Calculated properties

TiV<sub>2</sub>TaC<sub>4</sub> (Pmm2) by r²SCAN => energy of formation -0.74 eV per atom
CaGeF<sub>6</sub> (Fm-3m) by SevenNet-l3i5+D3(BJ) (machine-learned potential) => energy of formation -3.10 eV per atom
RbTlPdF<sub>3</sub>Br (Pm) by SevenNet-l3i5 (machine-learned potential) => energy of formation -1.67 eV per atom
BaRuZnGe<sub>2</sub> (I-4m2) by r²SCAN => energy of formation -0.37 eV per atom
Hf<sub>3</sub>S<sub>5</sub>Te (P3m1) by vdW-DF3-opt1 => energy of formation -1.58 eV per atom
La<sub>2</sub>Ni<sub>2</sub>Al (Immm) by HSE06 => energy of formation -0.44 eV per atom
PrRhSi (P4/nmm) by r²SCAN (remark: doubtful) => energy of formation -1.00 eV per atom
Ga<sub>3</sub>AlPSb<sub>3</sub> (R3m) by rev-vdW-DF2 (remark: doubtful: it includes the strain energy of another functional's geometry) => energy of formation -0.16 eV per atom
Au<sub>2</sub>In<sub>3</sub>Sb (P-4m2) by r²SCAN => energy of formation -0.21 eV per atom
ScMnPb (P6<sub>3</sub>/mmc) by rev-vdW-DF2 (remark: doubtful: it includes the strain energy of another functional's geometry) => energy of formation -0.03 eV per atom
InGaAl2Sb4 (Cm) by PET-OMat-S (machine-learned potential) => energy of formation -0.13 eV per atom
VNi<sub>2</sub>Ag (P4/mmm) by GGA-PBEsol => energy of formation 0.00 eV per atom
MnSnF<sub>6</sub> (P-1) by r²SCAN => energy of formation -2.82 eV per atom
RuPt<sub>2</sub>Zn (I-4m2) by TM => energy of formation -0.11 eV per atom
RbTaOBr<sub>4</sub> (C2) by LDA => energy of formation -1.90 eV per atom
Sr<sub>2</sub>Ir<sub>3</sub>Cu (R-3m) by SG4 => energy of formation -0.11 eV per atom
Ag2CuAsSe4 (I-4) by r²SCAN+D3(BJ) => energy of formation -0.11 eV per atom
Ba<sub>2</sub>Y<sub>2</sub>AgAuSe<sub>2</sub>Te<sub>4</sub> (Amm2) by optB88-vdW (remark: doubtful: it includes the strain energy of another functional's geometry) => energy of formation -1.39 eV per atom
Zn<sub>4</sub>CdS<sub>3</sub>Te<sub>2</sub> (P1) by PBEsol+D3(BJ) (remark: doubtful: it includes the strain energy of another functional's geometry) => energy of formation -0.58 eV per atom
InGaSb<sub>2</sub> (Cm) by r²SCAN+SOC (remark: doubtful: it includes the strain energy of another functional's geometry) => energy of formation -0.21 eV per atom
Ti2MoZn3 (P4/mmm) by AM05 (remark: doubtful: it includes the strain energy of another functional's geometry) => energy of formation -0.12 eV per atom
Na4PdPtH4 (Cmmm) by HSE06 (remark: doubtful: it includes the strain energy of another functional's geometry) => energy of formation -0.36 eV per atom
NaSrZnBi (F-43m) by GGA-PBEsol => energy of formation -0.40 eV per atom
V<sub>3</sub>InO<sub>6</sub> (R3) by r²SCAN => energy of formation -2.39 eV per atom
Ag<sub>3</sub>NbSeTe<sub>3</sub> (R3m) by GGA-PBEsol => energy of formation -0.25 eV per atom
KNaMg<sub>2</sub>Bi<sub>2</sub> (P4mm) by HSE06 => energy of formation -0.54 eV per atom
LaYRhPd (Amm2) by OFR2 (remark: doubtful: it includes the strain energy of another functional's geometry) => energy of formation -0.80 eV per atom
Sc<sub>3</sub>GaAl<sub>2</sub>N<sub>6</sub> (P3m1) by HSE06 => energy of formation -1.41 eV per atom
Ca<sub>4</sub>NPTe (Cmcm) by GGA-PBEsol => energy of formation -1.27 eV per atom
InAlAsSb (Pmmn) by WC (remark: doubtful: it includes the strain energy of another functional's geometry) => energy of formation -0.01 eV per atom
Mg3La3Zn2Al (P-62m) by HSE06 => energy of formation -0.31 eV per atom
Ti<sub>2</sub>CuAl<sub>3</sub> (R-3m) by LDA => energy of formation -0.38 eV per atom